Simulation summary

According to Boltzmann equation in PET-MAD, on a structure that the potential relaxed and DFT didn't, LuIn<sub>2</sub>Ga<sub>3</sub>O<sub>9</sub> (space group P6<sub>3</sub>cm) (temperature: 300) has a coherence fraction κ<sub>C</sub>/κ<sub>L</sub> at 300 K (MLIP, BTE) of 5 %, a relative contribution of four-phonon processes to the scattering of heat-carrying modes at 300 K, from the Boltzmann transport equation with a machine-learned potential of 5 % and a cutoff MFP giving half of the total lattice thermal conductivity at 300 K by the BTE with a machine-learned force field of 86.4 nm.

At the Boltzmann equation in PET-MAD, on a structure that the potential relaxed and DFT didn't level, Ca<sub>2</sub>CuIn<sub>2</sub>As<sub>3</sub> (space group P-6m2) (temperature: 300) shows a coherence fraction κ<sub>C</sub>/κ<sub>L</sub> at 300 K (MLIP, BTE) of 4 %, a relative contribution of four-phonon processes to the scattering of heat-carrying modes at 300 K, from the Boltzmann transport equation with a machine-learned potential of 6 % and a cutoff MFP giving half of the total lattice thermal conductivity at 300 K by the BTE with a machine-learned force field of 19.9 nm.

According to Boltzmann equation in PET-MAD, on a structure that the potential relaxed and DFT didn't, KGaSnO<sub>4</sub> (space group Pmmn) (temperature: 300) has a coherence fraction κ<sub>C</sub>/κ<sub>L</sub> at 300 K (MLIP, BTE) of 9 %, a relative contribution of four-phonon processes to the scattering of heat-carrying modes at 300 K, from the Boltzmann transport equation with a machine-learned potential of 4 % and a cutoff MFP giving half of the total lattice thermal conductivity at 300 K by the BTE with a machine-learned force field of 17.1 nm.

At the Boltzmann equation in PET-MAD, on a structure that the potential relaxed and DFT didn't level, La<sub>2</sub>O<sub>2</sub>Se (space group P-3m1) (temperature: 300) shows a coherence fraction κ<sub>C</sub>/κ<sub>L</sub> at 300 K (MLIP, BTE) of 1 %, a relative contribution of four-phonon processes to the scattering of heat-carrying modes at 300 K, from the Boltzmann transport equation with a machine-learned potential of 6 % and a cutoff MFP giving half of the total lattice thermal conductivity at 300 K by the BTE with a machine-learned force field of 34.4 nm.

At the Boltzmann equation in PET-MAD, on a structure that the potential relaxed and DFT didn't level, K<sub>2</sub>CuP (space group Cmcm) (temperature: 300) shows a coherence fraction κ<sub>C</sub>/κ<sub>L</sub> at 300 K (MLIP, BTE) of 15 %, a relative contribution of four-phonon processes to the scattering of heat-carrying modes at 300 K, from the Boltzmann transport equation with a machine-learned potential of 17 % and a cutoff MFP giving half of the total lattice thermal conductivity at 300 K by the BTE with a machine-learned force field of 6.9 nm.

At the Boltzmann equation in PET-MAD, on a structure that the potential relaxed and DFT didn't level, RbLiPtF<sub>6</sub> (space group P-31c) (temperature: 300) shows a coherence fraction κ<sub>C</sub>/κ<sub>L</sub> at 300 K (MLIP, BTE) of 17 %, a relative contribution of four-phonon processes to the scattering of heat-carrying modes at 300 K, from the Boltzmann transport equation with a machine-learned potential of 17 % and a cutoff MFP giving half of the total lattice thermal conductivity at 300 K by the BTE with a machine-learned force field of 10.0 nm.

At the Boltzmann equation in PET-MAD, on a structure that the potential relaxed and DFT didn't level, Y3PS3 (space group I4132) (temperature: 300) shows a coherence fraction κ<sub>C</sub>/κ<sub>L</sub> at 300 K (MLIP, BTE) of 7 %, a relative contribution of four-phonon processes to the scattering of heat-carrying modes at 300 K, from the Boltzmann transport equation with a machine-learned potential of 3 % and a cutoff MFP giving half of the total lattice thermal conductivity at 300 K by the BTE with a machine-learned force field of 63.3 nm.

According to Boltzmann equation in PET-MAD, on a structure that the potential relaxed and DFT didn't, PdSnF<sub>8</sub> (space group C2) (temperature: 300) has a coherence fraction κ<sub>C</sub>/κ<sub>L</sub> at 300 K (MLIP, BTE) of 7 %, a relative contribution of four-phonon processes to the scattering of heat-carrying modes at 300 K, from the Boltzmann transport equation with a machine-learned potential of 11 % and a cutoff MFP giving half of the total lattice thermal conductivity at 300 K by the BTE with a machine-learned force field of 18.7 nm.

At the Boltzmann equation in PET-MAD, on a structure that the potential relaxed and DFT didn't level, LaGaGeI (space group P-3m1) (temperature: 300) shows a coherence fraction κ<sub>C</sub>/κ<sub>L</sub> at 300 K (MLIP, BTE) of 1 %, a relative contribution of four-phonon processes to the scattering of heat-carrying modes at 300 K, from the Boltzmann transport equation with a machine-learned potential of 8 % and a cutoff MFP giving half of the total lattice thermal conductivity at 300 K by the BTE with a machine-learned force field of 42.4 nm.

According to Boltzmann equation in PET-MAD, on a structure that the potential relaxed and DFT didn't, K<sub>4</sub>LiGaO<sub>4</sub> (space group I222) (temperature: 300) has a coherence fraction κ<sub>C</sub>/κ<sub>L</sub> at 300 K (MLIP, BTE) of 37 %, a relative contribution of four-phonon processes to the scattering of heat-carrying modes at 300 K, from the Boltzmann transport equation with a machine-learned potential of 16 % and a cutoff MFP giving half of the total lattice thermal conductivity at 300 K by the BTE with a machine-learned force field of 3.2 nm.

At the Boltzmann equation in PET-MAD, on a structure that the potential relaxed and DFT didn't level, KTa(BO<sub>3</sub>)<sub>2</sub> (space group R-3) (temperature: 300) shows a coherence fraction κ<sub>C</sub>/κ<sub>L</sub> at 300 K (MLIP, BTE) of 12 %, a relative contribution of four-phonon processes to the scattering of heat-carrying modes at 300 K, from the Boltzmann transport equation with a machine-learned potential of 17 % and a cutoff MFP giving half of the total lattice thermal conductivity at 300 K by the BTE with a machine-learned force field of 7.9 nm.

At the Boltzmann equation in PET-MAD, on a structure that the potential relaxed and DFT didn't level, RbBaSb (space group P63/mmc) (temperature: 300) shows a coherence fraction κ<sub>C</sub>/κ<sub>L</sub> at 300 K (MLIP, BTE) of 9 %, a relative contribution of four-phonon processes to the scattering of heat-carrying modes at 300 K, from the Boltzmann transport equation with a machine-learned potential of 14 % and a cutoff MFP giving half of the total lattice thermal conductivity at 300 K by the BTE with a machine-learned force field of 9.5 nm.

At the Boltzmann equation in PET-OMAD, on a structure that the potential relaxed and DFT didn't level, marcasite-type OsSb<sub>2</sub> (temperature: 300) shows a coherence fraction κ<sub>C</sub>/κ<sub>L</sub> at 300 K (MLIP, BTE) of 0.0 %, a relative contribution of four-phonon processes to the scattering of heat-carrying modes at 300 K, from the Boltzmann transport equation with a machine-learned potential of 6 % and a cutoff MFP giving half of the total lattice thermal conductivity at 300 K by the BTE with a machine-learned force field of 59.3 nm.

According to Boltzmann equation in PET-MAD, on a structure that the potential relaxed and DFT didn't, CsCo<sub>2</sub>VS<sub>6</sub> (space group Cm) (temperature: 300) has a coherence fraction κ<sub>C</sub>/κ<sub>L</sub> at 300 K (MLIP, BTE) of 13 %, a relative contribution of four-phonon processes to the scattering of heat-carrying modes at 300 K, from the Boltzmann transport equation with a machine-learned potential of 5 % and a cutoff MFP giving half of the total lattice thermal conductivity at 300 K by the BTE with a machine-learned force field of 9.2 nm.

At the Boltzmann equation in PET-MAD, on a structure that the potential relaxed and DFT didn't level, CaYPS (space group P4/mmm) (temperature: 300) shows a coherence fraction κ<sub>C</sub>/κ<sub>L</sub> at 300 K (MLIP, BTE) of 1 %, a relative contribution of four-phonon processes to the scattering of heat-carrying modes at 300 K, from the Boltzmann transport equation with a machine-learned potential of 11 % and a cutoff MFP giving half of the total lattice thermal conductivity at 300 K by the BTE with a machine-learned force field of 27.9 nm.

According to Boltzmann equation in PET-MAD, on a structure that the potential relaxed and DFT didn't, BaSiS<sub>3</sub> (space group Pnma) (temperature: 300) has a coherence fraction κ<sub>C</sub>/κ<sub>L</sub> at 300 K (MLIP, BTE) of 11 %, a relative contribution of four-phonon processes to the scattering of heat-carrying modes at 300 K, from the Boltzmann transport equation with a machine-learned potential of 12 % and a cutoff MFP giving half of the total lattice thermal conductivity at 300 K by the BTE with a machine-learned force field of 10.5 nm.

According to Boltzmann equation in PET-MAD, on a structure that the potential relaxed and DFT didn't, IrSbS (space group P2<sub>1</sub>/c) (temperature: 300) has a coherence fraction κ<sub>C</sub>/κ<sub>L</sub> at 300 K (MLIP, BTE) of 0.0 %, a relative contribution of four-phonon processes to the scattering of heat-carrying modes at 300 K, from the Boltzmann transport equation with a machine-learned potential of 3 % and a cutoff MFP giving half of the total lattice thermal conductivity at 300 K by the BTE with a machine-learned force field of 147.0 nm.

According to Boltzmann equation in PET-OMAD, on a structure that the potential relaxed and DFT didn't, Cd<sub>2</sub>PtO<sub>4</sub> (space group Cmmm) (temperature: 300) has a coherence fraction κ<sub>C</sub>/κ<sub>L</sub> at 300 K (MLIP, BTE) of 2 %, a relative contribution of four-phonon processes to the scattering of heat-carrying modes at 300 K, from the Boltzmann transport equation with a machine-learned potential of 8 % and a cutoff MFP giving half of the total lattice thermal conductivity at 300 K by the BTE with a machine-learned force field of 30.3 nm.

At the Boltzmann equation in PET-MAD, on a structure that the potential relaxed and DFT didn't level, BaHfTe<sub>3</sub> (space group Pnma) (temperature: 300) shows a coherence fraction κ<sub>C</sub>/κ<sub>L</sub> at 300 K (MLIP, BTE) of 22 %, a relative contribution of four-phonon processes to the scattering of heat-carrying modes at 300 K, from the Boltzmann transport equation with a machine-learned potential of 11 % and a cutoff MFP giving half of the total lattice thermal conductivity at 300 K by the BTE with a machine-learned force field of 5.5 nm.

According to Boltzmann equation in PET-MAD, on a structure that the potential relaxed and DFT didn't, NaLaSe<sub>2</sub> (space group I4<sub>1</sub>/amd) (temperature: 300) has a coherence fraction κ<sub>C</sub>/κ<sub>L</sub> at 300 K (MLIP, BTE) of 4 %, a relative contribution of four-phonon processes to the scattering of heat-carrying modes at 300 K, from the Boltzmann transport equation with a machine-learned potential of 17 % and a cutoff MFP giving half of the total lattice thermal conductivity at 300 K by the BTE with a machine-learned force field of 52.6 nm.

At the Boltzmann equation in PET-MAD, on a structure that the potential relaxed and DFT didn't level, ZnPtF<sub>6</sub> (space group R-3) (temperature: 300) shows a coherence fraction κ<sub>C</sub>/κ<sub>L</sub> at 300 K (MLIP, BTE) of 6 %, a relative contribution of four-phonon processes to the scattering of heat-carrying modes at 300 K, from the Boltzmann transport equation with a machine-learned potential of 10 % and a cutoff MFP giving half of the total lattice thermal conductivity at 300 K by the BTE with a machine-learned force field of 19.7 nm.

At the Boltzmann equation in PET-MAD, on a structure that the potential relaxed and DFT didn't level, Li2GeS3 (space group Imm2) (temperature: 300) shows a coherence fraction κ<sub>C</sub>/κ<sub>L</sub> at 300 K (MLIP, BTE) of 1 %, a relative contribution of four-phonon processes to the scattering of heat-carrying modes at 300 K, from the Boltzmann transport equation with a machine-learned potential of 15 % and a cutoff MFP giving half of the total lattice thermal conductivity at 300 K by the BTE with a machine-learned force field of 56.5 nm.

According to Boltzmann equation in PET-OMat, on a structure that the potential relaxed and DFT didn't, NiP2 (space group Pnnm) (temperature: 300) has a coherence fraction κ<sub>C</sub>/κ<sub>L</sub> at 300 K (MLIP, BTE) of 0.0 %, a relative contribution of four-phonon processes to the scattering of heat-carrying modes at 300 K, from the Boltzmann transport equation with a machine-learned potential of 5 % and a cutoff MFP giving half of the total lattice thermal conductivity at 300 K by the BTE with a machine-learned force field of 73.0 nm.

At the Boltzmann equation in PET-MAD, on a structure that the potential relaxed and DFT didn't level, CuGaGe2P4 (space group I-42m) (temperature: 300) shows a coherence fraction κ<sub>C</sub>/κ<sub>L</sub> at 300 K (MLIP, BTE) of 0.0 %, a relative contribution of four-phonon processes to the scattering of heat-carrying modes at 300 K, from the Boltzmann transport equation with a machine-learned potential of 12 % and a cutoff MFP giving half of the total lattice thermal conductivity at 300 K by the BTE with a machine-learned force field of 404.9 nm.